Calculated properties

Rh substituting for Mg in MgO (magnesium oxide) (charge 0, spin 1/2, about D4h symmetry, nucleus: Mg with 6 O at 2.09 to 2.10 Å, 4.22 Å from the atom with the most spin, mean of 4 alike) was studied in hybrid DFT (HSE06) (remark: the isotropic part lacks core polarization), where its principal ²⁵Mg hyperfine value (smallest in size) equals -0.63 MHz, its principal ²⁵Mg hyperfine value (middle in size) equals -0.64 MHz and its principal ²⁵Mg hyperfine value (largest in size) equals -0.93 MHz.